{"formula": "cubic BN", "case": "pair made of a C-for-N substitution and an O-for-N substitution, charge +1, spin 1/2, about C1 symmetry, nucleus: B with 1 C at 1.53 Å, 2 N at 1.53 to 1.54 Å and 1 O at 1.67 Å, 1.53 Å from the atom with the most spin", "xc": "HSE06", "remark": "in a test radical the isotropic part was over 25% off the all-electron value", "principal ¹¹B hyperfine coupling constant of smallest magnitude [MHz]": -11.7, "boron-11 HFC principal value (second largest in magnitude) [MHz]": -16.8, "largest-magnitude principal value of the ¹¹B hyperfine tensor [MHz]": -18.0, "core-polarization contribution to the ¹¹B isotropic hyperfine coupling constant [MHz]": 0.66}